When příbramite (CuSbSe2) (Pnma) is calculated with r2SCAN+SOC, the spin-orbit-induced spin splitting in the valence band is 0.00 meV, the spin-splitting parameter α of the valence band is 0.00 eV Å, the energy separation of the spin-split conduction bands is 0.00 meV and the spin-splitting strength α in the conduction band is 0.00 eV Å.

When C28H30N4O4 (P-1) is calculated with r2SCAN+SOC, the spin-orbit-induced spin splitting in the valence band is 0.00 meV, the spin-splitting parameter α of the valence band is 0.00 eV Å, the energy separation of the spin-split conduction bands is 0.00 meV and the spin-splitting strength α in the conduction band is 0.00 eV Å.

When C7H7Br (P21) is calculated with r2SCAN+SOC, the spin-orbit-induced spin splitting in the valence band is 0.00 meV and the energy separation of the spin-split conduction bands is 0.00 meV.

When Cs2BeSiS4 (Fddd) is calculated with r2SCAN+SOC, the spin-orbit-induced spin splitting in the valence band is 0.00 meV, the spin-splitting parameter α of the valence band is 0.00 eV Å, the energy separation of the spin-split conduction bands is 0.00 meV and the spin-splitting strength α in the conduction band is 0.00 eV Å.

When BaGaTaO5 (C2/c) is calculated with r2SCAN+SOC, the spin-orbit-induced spin splitting in the valence band is 0.00 meV, the spin-splitting parameter α of the valence band is 0.00 eV Å, the energy separation of the spin-split conduction bands is 0.00 meV and the spin-splitting strength α in the conduction band is 0.00 eV Å.

When Ca2AuP (Fm-3m) is calculated with r2SCAN+SOC, the spin-orbit-induced spin splitting in the valence band is 0.00 meV, the spin-splitting parameter α of the valence band is 0.00 eV Å, the energy separation of the spin-split conduction bands is 0.00 meV and the spin-splitting strength α in the conduction band is 0.00 eV Å.

We ran r2SCAN+SOC on C10H16N4O7Zn (P-1) and found that its spin-orbit-induced spin splitting in the valence band is 0.00 meV, its spin-splitting parameter α of the valence band is 0.00 eV Å, its energy separation of the spin-split conduction bands is 0.00 meV and its spin-splitting strength α in the conduction band is 0.00 eV Å.

We ran r2SCAN+SOC on Li2Cu3SbO8 (R-3) and found that its spin-orbit-induced spin splitting in the valence band is 0.00 meV, its spin-splitting parameter α of the valence band is 0.00 eV Å, its energy separation of the spin-split conduction bands is 0.00 meV and its spin-splitting strength α in the conduction band is 0.00 eV Å.